Relaxed structures from a DFT study of the gas-phase addition RuO4 + HI → RuO3(OH)I

They can include metastable forms and fragments. Learned potentials proposed many of the starting structures.

A free molecule (1 H, 1 I, 4 O and 1 Ru atoms, singlet), relaxed in ωB97X-D3(BJ):
7
pbc="F F F"
Ru 0.308 -0.169 0.397
I -1.136 -1.985 -1.967
O -0.365 1.218 -0.637
H -0.326 2.062 -0.158
O 1.724 -0.737 -0.232
O 0.704 0.812 1.725
O -0.909 -1.201 0.873

A free molecule (1 H, 1 I, 4 O and 1 Ru atoms, singlet), relaxed in ωB97X-D3(BJ):
7
pbc="F F F"
Ru 0.255 -0.252 0.597
I -0.109 -1.2 -2.756
O -0.55 0.883 -0.652
H -0.836 1.718 -0.251
O -0.702 -1.569 0.88
O 1.869 -0.406 0.279
O 0.072 0.826 1.902

A free molecule (1 H, 1 I, 4 O and 1 Ru atoms, triplet), relaxed in ωB97X-D3(BJ):
7
pbc="F F F"
Ru 0.322 -0.155 0.418
I -1.19 -2.05 -2.026
O -0.357 1.217 -0.629
H -0.314 2.068 -0.165
O 1.737 -0.708 -0.228
O 0.705 0.815 1.759
O -0.903 -1.187 0.87
